DFT results

Compound & Space group & System & Functional & Remark & Result \\
\hline
4H-SiC & P63mc & Mo on C's site, 4H polytype, hexagonal (h) C site, charge +2, Mo relaxed off the site, like an interstitial beside a vacancy, no free-carrier scattering, 1e20 defects/cm³, averaged over directions & r2SCAN + T-matrix and Boltzmann transport & this method missed its lab check on dopants that give free carriers; the defect's scattering is probably a little low & κ$_L$ reduction at 300 K 72 %; defect-induced thermal resistivity at 300 K 6.0 m K/kW \\
amorphous InGaZnO_x (In/Ga/Zn molar ratio 1/3/2) & - & H atom (neighbours Ga at 1.60 Å (which has 3 O); nearest O at 2.59 and 2.65 Å) at an O vacancy holding one H (charge +1; as H on metal; the missing O was bonded to 1 In and 3 Ga; nearest metals Ga at 1.6 Å, Ga at 2.3 Å, In at 2.4 Å, Ga at 2.5 Å and Ga at 3.1 Å) & LAK on r2SCAN geometries & such values missed their lab check, which had only other elements; a learned potential made the glass & ²H QCC (C_Q) 0.072 MHz; asymmetry parameter of the nuclear quadrupole interaction 0.02 \\
reaction Ti(N(CH3)2)2Cl2* → Ti(CH3NCH2)(N(CH3)2)Cl2* + H* on N/Ti-terminated TiN(100) & - & - & harmonic transition-state theory on r2SCAN+rVV10//rev-vdW-DF2 & the same calculation in rev-vdW-DF2 missed its lab check on barriers; the barrier may be too low, as DFT didn't follow the whole path & log10 k$_{fwd}$ (s⁻¹) at 200 °C -4.2; log10 k$_{fwd}$ (s⁻¹) at 300 °C -1.0; log10 k$_{fwd}$ (s⁻¹) at 400 °C 1.3; common logarithm of the rate constant of the back reaction in s⁻¹ per site, at 300 °C and unit coverages 5.0; log₁₀ of the surface reaction probability per collision from the gas phase at 300 °C 0.0 \\
process e⁻ + IrCl2(OH) → IrCl2 + OH⁻ (dissociative attachment, gas phase) & - & - & r2SCAN-D4//ωB97X-D3(BJ) & not checked against measurements; a ground state's spin is unsure & E$_{th}$ (thermochemical, 0 K) 1.08 eV \\
pair of neutral Ba atoms in vacuum & - & lowest electronic state found, relative to the separated-atom limit & scalar-relativistic r2SCAN & not checked against measurements & V(r = 1.4 Å) 92.75 eV; V(r = 1.5 Å) 67.24 eV; V(r = 1.6 Å) 48.23 eV; V(r = 1.8 Å) 24.87 eV; V(r = 2 Å) 12.62 eV; V(r = 2.2 Å) 6.079 eV \\
gas-phase reaction AlEt2Cl + H2O → AlEt2(OH) + HCl & - & - & ωB97M(2)//PBE0-D3(BJ) & not checked against measurements & reaction enthalpy ΔH$_r$ at T = 298 K 30.8 kJ mol⁻¹ \\
bare Cu(111) & - & ordered monolayer of the carboxylic acid C5H10O2 (R-COOH → RCOO* + ½ H2, R = butyl), 5.21 molecules per nm², 2 per cell & r2SCAN+rVV10 on rev-vdW-DF2 geometries & this kind of calculation missed its lab check; such changes were mostly too negative & work function shift ΔΦ on coating -1.11 eV \\
gallium nitride (GaN) & - & Fe interstitial defect (Fe$_\text{i}$), charge +3, spin 5/2, about C3v symmetry, nucleus: Ga with 4 N at 1.93 to 2.02 Å, 4.21 Å from the atom with the most spin, mean of 3 alike & PBEsol on HSE06 geometries & the isotropic part lacks core polarization & A$_{iso}$(⁶⁹Ga) 2.85 MHz; ⁶⁹Ga anisotropic hyperfine parameter b (A∥ = a + 2b) 0.93 MHz \\